First-principles data

crystal, system, functional, energy relative to the unstrained cell [meV/atom], "mean in-plane stress, positive in tension [N/m]"
GaIn3Se4, "2D form, +2% in-plane biaxial strain", PBEsol, 5.719, 1.364